HgVO3 (P-1)
functional: r²SCAN+rVV10
mean electron effective mass: 1.92 m_e

BrOSb (Pnma)
functional: r²SCAN+D4
volume: 25 Å³/atom

Li2N5NbTi3 (P3m1)
functional: a learned potential, on a structure that the potential relaxed and DFT didn't
volume by a learned potential, on a structure that it relaxed and DFT didn't: 9.26 Å³ per atom
formation energy by a learned potential, on a structure that it relaxed and DFT didn't: -1.376 eV per atom
energy above rivals by a learned potential, on a structure that it relaxed and DFT didn't: 59 meV per atom

CaLi4Sn4Te7 (P3m1)
functional: r²SCAN+rVV10 with independent particles and HSE06's gap, where absorption reaches 1 per μm
photon energy at which absorption reaches 1 per μm: 0.90 eV

Cl3NaSn (R3c)
functional: DFT (PBEsol)
net magnetic moment: 0.0 μB/atom

Pb3SnTe4 (R-3m)
functional: r²SCAN+rVV10
volume: 34 Å³/atom

Li2OsGa2 (R-3m)
functional: r2SCAN meta-GGA
density: 8.06 g/cm³
cohesive energy: 3.61 eV/atom
states at Fermi level: 0.321 per eV per atom

BKPd3 (P6/mmm)
functional: r2SCAN meta-GGA
volume: 16 Å³/atom